Calculations on the reaction Nb(CH3)3Cl2* → Nb(CH3)2Cl2* + CH3* on Si-terminated NbSi2(10-12) with rev-vdW-DF2 yield a Nb-C distance in the transition state (breaking bond) of 3.10 Å, a magnitude of the transition state's imaginary frequency (rigid slab) of 154 cm-1, a net Bader charge on the adsorbate in the transition state of -1.21 e and a zero-point correction to the forward barrier of -0.03 eV.